{"formula": "tetragonal Li2Be2SiS", "sg": "P4mm", "xc": "HSE06@PBE", "calculated E_g [eV]": 1.06}
{"formula": "trigonal B2NAs", "sg": "P3m1", "xc": "PBEsol", "formation energy [eV/atom]": 0.08}
{"formula": "tetragonal iron disilicide", "xc": "PBE", "unit-cell edge length a [Å]": 2.703, "cell length c [Å]": 5.138, "mass density [g/cm^3]": 4.954, "nearest-neighbor distance averaged over all atoms [Å]": 2.349, "shortest interatomic distance involving Fe [Å]": 2.369, "observed": "a = 2.68, c = 5.18 Å (tetragonal), density 4.74 g/cm³ (tetragonal, 298 K)"}
{"formula": "Nb2ZrPdSi4", "sg": "Pm", "xc": "PET-OMat-S (machine-learned potential)", "remark": "without LO-TO splitting", "highest-frequency Γ mode without LO–TO splitting [cm^-1]": 420}
{"formula": "tetragonal ordered Ba0.5Ca0.5ZrO3", "sg": "P4/mmm", "case": "started as P4/mmm (form 1)", "xc": "PBEsol", "formation energy [eV/atom]": -3.31}
{"formula": "orthorhombic CrGeTe2", "sg": "Pnnm", "case": "-0.8% biaxial strain in the (001) plane", "xc": "PET-OMat-S (machine-learned potential)", "E_strained − E_unstrained [meV atom⁻¹]": 0.809, "average in-plane normal stress (+ tensile, − compressive) [GPa]": -0.556}
{"formula": "tetragonal ordered ZnSe0.5Te0.5", "sg": "P-4m2", "case": "+0.5% biaxial strain in the (100) plane", "xc": "PET-MAD-S 1.6 (machine-learned potential)", "E_strained − E_unstrained [meV atom⁻¹]": 0.400, "average in-plane normal stress (+ tensile, − compressive) [GPa]": 0.509}
{"formula": "rhombohedral ordered In0.5Ga0.5As0.5Sb0.5", "sg": "R3m", "case": "+3.6% biaxial strain in the (0001) plane, other dimensions held", "xc": "MACE-MPA-0 (machine-learned potential)", "E_strained − E_unstrained [meV atom⁻¹]": 25.26, "average in-plane normal stress (+ tensile, − compressive) [GPa]": 3.547}
{"formula": "tetragonal titanium orthosilicate", "sg": "P4122", "xc": "r2SCAN", "average volume per atom [Å³ per atom]": 20.3}
{"formula": "hexagonal tantalum arsenide", "sg": "P63/mmc", "xc": "PBEsol", "compression modulus [GPa]": 188}
{"formula": "Ti2NbTa2C5", "sg": "R3m", "case": "-0.75% uniaxial strain along [0001]", "xc": "r2SCAN", "average transverse strain [%]": 0.171}
{"formula": "rhombohedral Ge3Ga2S6", "sg": "R3m", "xc": "rev-vdW-DF2", "formation energy [eV/atom]": -0.49}
{"formula": "monoclinic FeCoB2", "sg": "P21/m", "case": "+3% uniaxial strain along [100], other dimensions held", "xc": "PBE", "electronic DOS in a window of about ±0.2 eV centered on the Fermi energy [states/eV per atom]": 0.645, "spin polarization near the Fermi level [%]": -66.07, "maximum atom-resolved spin moment [μ_B]": 1.173, "E_strained − E_unstrained [meV atom⁻¹]": 9.367, "σ_uniaxial (tensile > 0) [GPa]": 12.24}
{"formula": "Sc3InN4", "sg": "R-3m", "case": "+1.6% uniaxial strain along [0001]", "xc": "PET-OMat-S (machine-learned potential)", "E_strained − E_unstrained [meV atom⁻¹]": 3.113, "σ_uniaxial (tensile > 0) [GPa]": 5.290}
{"formula": "tetragonal Ba2TiNbO6", "sg": "P4/mmm", "case": "+2% uniaxial strain along [100]", "xc": "PBE", "calculated E_g [eV]": 0.00}
{"formula": "hcp Al", "sg": "P63/mmc", "xc": "LDA", "electronic DOS in a window of about ±0.2 eV centered on the Fermi energy [states/eV per atom]": 0.410, "mean magnitude of the group velocity on the Fermi surface [10⁵ m/s]": 15.21}